Calculated properties

Q: What does r²SCAN + SOC give for Sr3AsCl3 (space group Pm-3m)?
A: The spin-splitting strength α in the conduction band is 0.00 eV Å.

Q: What does r²SCAN + SOC give for Rb2LiYBr6 elpasolite (space group Fm-3m)?
A: The spin-splitting strength α in the conduction band is 0.00 eV Å.

Q: What does r²SCAN + SOC give for cubic Ba3AsCl3 (space group Pm-3m)?
A: The spin-splitting strength α in the conduction band is 0.00 eV Å.

Task: estimate the r²SCAN + SOC result for cubic Rb2LiScCl6 (space group Fm-3m).
Answer: spin-splitting strength α in the conduction band 0.00 eV Å

Q: What does r²SCAN + SOC give for cubic Ca6HfS8 (space group Fm-3m)?
A: The spin-splitting strength α in the conduction band is 0.00 eV Å.

Q: What does r²SCAN + SOC give for rhombohedral Li3Sc3HfSe8 (space group R-3m)?
A: The spin-splitting strength α in the conduction band is 0.00 eV Å.

Task: estimate the r²SCAN + SOC result for cubic Sr3SbBr3 (space group Pm-3m).
Answer: spin-splitting strength α in the conduction band 0.00 eV Å